Relaxed structures from a DFT study of the aqueous cleavage of the Ge-Ge bond of Ge(OGeH3)(GeH3)2-GeH3 (a cluster model of germanium under its native oxide) by HF2⁻; 3 further explicit waters

They can include metastable forms and fragments. Learned potentials proposed many of the starting structures.

The reactants' complex (2 F, 5 Ge, 19 H and 4 O atoms, charge -1, singlet), relaxed in B3LYP-D4 in a continuum of water:
30
pbc="F F F"
Ge 0.991 -2.159 0.455
O 0.24 -0.511 0.211
Ge -0.828 0.337 1.463
Ge -2.744 -1.132 1.862
Ge -1.477 2.443 0.413
Ge 0.561 0.675 3.451
F 1.196 -1.802 -3.532
F 3.032 -0.608 -2.881
O -0.896 -0.577 -2.336
O 2.098 1.136 -1.032
O 0.191 1.957 -2.956
H 2.33 -2.105 -0.291
H 0.021 -3.185 -0.153
H 1.164 -2.357 1.969
H -3.696 -0.48 2.885
H -2.277 -2.492 2.423
H -3.518 -1.381 0.551
H -0.242 3.293 0.06
H -2.344 3.227 1.421
H -2.307 2.194 -0.86
H -0.003 1.846 4.283
H 0.6 -0.581 4.345
H 2.003 1.02 3.023
H 2.119 -1.209 -3.211
H -0.569 -0.535 -1.408
H -0.185 -1.071 -2.806
H 1.444 0.585 -0.541
H 2.505 0.508 -1.671
H -0.319 1.124 -2.842
H 0.91 1.84 -2.297

The products' complex (2 F, 5 Ge, 19 H and 4 O atoms, charge -1, singlet), relaxed in B3LYP-D4 in a continuum of water:
30
pbc="F F F"
Ge 1.254 -1.137 1.846
O 0.21 -0.182 0.706
Ge 0.751 0.324 -0.964
Ge 0.265 2.606 -1.693
Ge 1.824 -1.425 -2.286
Ge -2.107 -3.121 0.2
F 2.475 0.917 -0.136
F -1.035 -0.242 -1.634
O 1.696 2.821 1.672
O -1.076 1.841 1.86
O -2.962 1.057 -0.236
H 2.046 -0.159 2.727
H 0.257 -1.956 2.681
H 2.175 -2.036 1.005
H 1.564 3.426 -1.82
H -0.414 2.552 -3.078
H -0.683 3.329 -0.719
H 3.338 -1.516 -2.011
H 1.617 -1.113 -3.784
H 1.175 -2.789 -1.984
H -0.586 -3.258 0.034
H -2.763 -2.915 -1.176
H -2.665 -4.41 0.833
H 2.025 2.139 1.046
H 0.756 2.589 1.802
H -0.619 1.037 1.487
H -1.347 1.586 2.754
H -2.43 -1.929 1.113
H -2.446 1.407 0.516
H -2.295 0.559 -0.761

An intermediate (2 F, 5 Ge, 19 H and 4 O atoms, charge -1, singlet), relaxed in B3LYP-D4 in a continuum of water:
30
pbc="F F F"
Ge -1.46 -0.485 2.462
O -0.156 -0.098 1.243
Ge 0.736 -1.215 0.135
Ge 1.496 -0.024 -1.862
Ge -0.077 -3.528 0.163
Ge -2.564 -0.306 -1.705
F 2.292 -1.339 1.145
F 2.329 2.993 0.208
O 0.091 2.502 0.819
O -1.789 2.937 -1.067
O 3.81 0.984 1.411
H -2.726 -0.858 1.678
H -0.947 -1.651 3.322
H -1.611 0.82 3.253
H 1.283 -0.967 -3.059
H 2.993 0.306 -1.719
H 0.679 1.26 -2.054
H 0.896 -4.398 0.983
H -0.13 -4.024 -1.291
H -1.479 -3.571 0.792
H -1.299 -1.168 -1.197
H -3.635 -1.342 -1.118
H -2.546 -0.968 -3.166
H 1.316 2.778 0.457
H 0.016 1.518 0.978
H -0.567 2.702 0.099
H -2.098 2.015 -1.287
H -1.417 3.272 -1.898
H 3.275 0.173 1.311
H 3.29 1.683 0.965

An intermediate (2 F, 5 Ge, 19 H and 4 O atoms, charge -1, singlet), relaxed in B3LYP-D4 in a continuum of water:
30
pbc="F F F"
Ge -2.112 2.502 -1.153
O -1.735 0.727 -0.877
Ge 0.194 -0.075 -0.422
Ge 0.319 1.042 1.741
Ge -0.595 -2.37 -0.67
Ge 1.219 0.949 -2.387
F 2.093 -0.87 0.046
F -3.482 -0.364 0.397
O -2.459 -1.282 2.592
O 4.155 0.81 0.043
O 2.117 -2.749 1.934
H -3.156 2.892 -0.098
H -0.772 3.226 -0.966
H -2.648 2.621 -2.587
H -0.976 1.816 2.057
H 1.496 2.04 1.728
H 0.577 0.012 2.858
H -1.937 -2.44 -1.424
H -0.762 -3.046 0.707
H 0.461 -3.166 -1.466
H 2.088 -0.102 -3.108
H 0.152 1.472 -3.37
H 2.126 2.13 -1.981
H -2.5 0.247 -0.328
H -2.847 -0.934 1.74
H -1.6 -1.645 2.332
H 3.386 0.19 0.045
H 3.87 1.536 -0.531
H 2.105 -2.049 1.238
H 1.223 -3.122 1.909

An intermediate (2 F, 5 Ge, 19 H and 4 O atoms, charge -1, singlet), relaxed in B3LYP-D4 in a continuum of water:
30
pbc="F F F"
Ge -0.193 0.46 -3.243
O -0.883 0.843 -1.592
Ge -0.128 0.098 0.066
Ge 2.09 1.106 -0.01
Ge -1.744 1.009 1.643
Ge -0.35 -2.279 -0.434
F 0.741 -0.76 2.113
F -1.415 3.19 -1.391
O 1.758 0.861 3.88
O 2.576 -2.603 2.004
O -3.432 -0.268 -1.529
H -1.328 -0.181 -4.054
H 0.976 -0.511 -3.014
H 0.268 1.797 -3.843
H 2.305 1.845 -1.35
H 3.19 0.037 0.138
H 2.253 2.133 1.131
H -1.04 1.959 2.633
H -2.382 -0.142 2.449
H -2.874 1.792 0.943
H -1.075 -2.998 0.722
H -1.171 -2.488 -1.727
H 1.027 -2.947 -0.633
H -1.194 2.194 -1.467
H 2.127 1.59 3.361
H 1.361 0.254 3.198
H 1.871 -1.901 2.028
H 2.443 -3.042 1.151
H -2.546 0.163 -1.562
H -3.231 -1.212 -1.609
